Computed values

r2SCAN+rVV10 gives a T-phase (P42/nmc) ZrO2 (110) film with 4 layers of metal ions and vacuum on both sides (hkl in the 3.6 × 3.6 × 5.2 Å cell setting, 2 H2O/26 Å² adsorbed on each face) (remark: not checked against measurements) a change from the bulk in the spacing between cation layers 1 and 2 (counted from the surface, mean of both faces) of 0.0 % and a change from the bulk in the spacing between cation layers 2 and 3 (counted from the surface, mean of both faces) of -0.2 %.
r2SCAN+rVV10 predicts that an unsupported 6-cation-layer Hf0.5Zr0.5O2 (100) slab cleaved from the centrosymmetric orthorhombic Pbcn phase (Miller indices referred to a 4.9 × 5.7 × 5.2 Å cell, alternating Hf and Zr planes, under -1.5% biaxial strain, clean surfaces) (remark: this method missed its lab check; it may have no barrier to the lower form; only metastable) has a change from the bulk in the spacing between cation layers 1 and 2 (counted from the face with the higher vacuum level) of -0.3 %, a change from the bulk in the spacing between cation layers 2 and 3 (counted from the face with the higher vacuum level) of 0.6 %, a change from the bulk in the spacing between cation layers 3 and 4 (counted from the face with the higher vacuum level) of -1.5 %, a change from the bulk in the spacing between cation layers 4 and 5 (counted from the face with the higher vacuum level) of 3.2 % and a change from the bulk in the spacing between cation layers 5 and 6 (counted from the face with the higher vacuum level) of -11.7 %.
r2SCAN+rVV10 gives a free-standing (210) film of 16 cation layers cut from rock salt (Fm-3m) MgO (2×1 cell, with 4 H2O taken up on each face per 39 Å² cell) (remark: not checked against measurements) a change from the bulk in the spacing between cation layers 1 and 2 (counted from the surface, mean of both faces) of -2.7 %, a change from the bulk in the spacing between cation layers 2 and 3 (counted from the surface, mean of both faces) of 4.5 %, a change from the bulk in the spacing between cation layers 3 and 4 (counted from the surface, mean of both faces) of -1.6 %, a change from the bulk in the spacing between cation layers 4 and 5 (counted from the surface, mean of both faces) of 0.2 %, a change from the bulk in the spacing between cation layers 5 and 6 (counted from the surface, mean of both faces) of -0.3 % and a change from the bulk in the spacing between cation layers 6 and 7 (counted from the surface, mean of both faces) of 0.5 %.
r2SCAN+rVV10 gives a free-standing rutile (P42/mnm) TiO2(100) slab with 6 cation layers (2×2 slab, coverage of 3 HF per 54 Å² on each face) (remark: not checked against measurements) a change from the bulk in the spacing between cation layers 1 and 2 (counted from the surface, mean of both faces) of 0.2 %, a change from the bulk in the spacing between cation layers 2 and 3 (counted from the surface, mean of both faces) of 0.9 % and a change from the bulk in the spacing between cation layers 3 and 4 (counted from the surface, mean of both faces) of 0.0 %.
r2SCAN+rVV10 gives an unsupported (101) nanosheet comprising 6 cationic layers of orthorhombic Pca21-HfO2 (c as polar axis, positive polar surface functionalized with OH⁻ and negative one with H⁺, areal density 1 per 36 Å² each) (remark: not checked against measurements) a change from the bulk in the spacing between cation layers 1 and 2 (counted from the polarization's positive face) of -9.9 %, a change from the bulk in the spacing between cation layers 2 and 3 (counted from the polarization's positive face) of 2.0 %, a change from the bulk in the spacing between cation layers 3 and 4 (counted from the polarization's positive face) of -1.0 %, a change from the bulk in the spacing between cation layers 4 and 5 (counted from the polarization's positive face) of 5.3 % and a change from the bulk in the spacing between cation layers 5 and 6 (counted from the polarization's positive face) of -11.3 %.
r2SCAN+rVV10 predicts that a free-standing (01-11) film of 6 cation layers cut from hexagonal (P-3m1) La2O3 (indexed on a 3.9 × 3.9 × 6.1 Å cell, 2×1 cell, with 3 H2O taken up on each face per 55 Å² cell) (remark: not checked against measurements) has a change from the bulk in the spacing between cation layers 1 and 2 (counted from the surface, mean of both faces) of 1.5 %, a change from the bulk in the spacing between cation layers 2 and 3 (counted from the surface, mean of both faces) of 1.7 % and a change from the bulk in the spacing between cation layers 3 and 4 (counted from the surface, mean of both faces) of -0.5 %.
r2SCAN+rVV10 predicts that a freestanding Al2O3 thin film with (001) surfaces and 5 cation layers derived from the bulk θ structure (C2/m) (11.8 x 2.9 x 5.6 Å reference cell for hkl, uncovered surfaces) (remark: this method missed its lab check) has a change from the bulk in the spacing between cation layers 1 and 2 (counted from the face with the higher vacuum level) of 0.0 %, a change from the bulk in the spacing between cation layers 2 and 3 (counted from the face with the higher vacuum level) of -1.0 %, a change from the bulk in the spacing between cation layers 3 and 4 (counted from the face with the higher vacuum level) of -0.3 % and a change from the bulk in the spacing between cation layers 4 and 5 (counted from the face with the higher vacuum level) of 7.4 %.
r2SCAN+rVV10 gives a free-standing (0001) film of 3 cation layers cut from wurtzite (P63mc) GaN (2×2 cell, with 3 × (F⁻ added on the positive face and H⁺ added on the negative face) per 35 Å² cell) (remark: not checked against measurements) a change from the bulk in the spacing between cation layers 1 and 2 (counted from the polarization's positive face) of -0.1 % and a change from the bulk in the spacing between cation layers 2 and 3 (counted from the polarization's positive face) of 0.2 %.
r2SCAN+rVV10 gives a substrate-free (100) film of beta-Ga2O3 (C2/m) made up of 6 cationic layers (indexed on a 12.2 × 3.0 × 5.8 Å cell, 2×1 cell, with 1 × (O replaced by 2 F) on each face per 35 Å² cell) (remark: not checked against measurements) a change from the bulk in the spacing between cation layers 1 and 2 (counted from the surface, mean of both faces) of 0.2 %, a change from the bulk in the spacing between cation layers 2 and 3 (counted from the surface, mean of both faces) of -0.2 % and a change from the bulk in the spacing between cation layers 3 and 4 (counted from the surface, mean of both faces) of -0.1 %.
r2SCAN+rVV10 predicts that an isolated ZnO(11-20) slab of 10 cation planes built from the P6_3mc wurtzite phase (clean slab with optimized in-plane lattice vectors, areas as cleaved) (remark: this method missed its lab check) has a change from the bulk in the spacing between cation layers 1 and 2 (counted from the surface, mean of both faces) of -18.0 %, a change from the bulk in the spacing between cation layers 2 and 3 (counted from the surface, mean of both faces) of 4.2 %, a change from the bulk in the spacing between cation layers 3 and 4 (counted from the surface, mean of both faces) of -2.3 %, a change from the bulk in the spacing between cation layers 4 and 5 (counted from the surface, mean of both faces) of 0.6 % and a change from the bulk in the spacing between cation layers 5 and 6 (counted from the surface, mean of both faces) of -1.2 %.